DFT results

Zr₂CuSi₄ [Cmcm] | r2SCAN with the coupling to phonons | γ (r2SCAN): 5.37 mJ/(mol K²)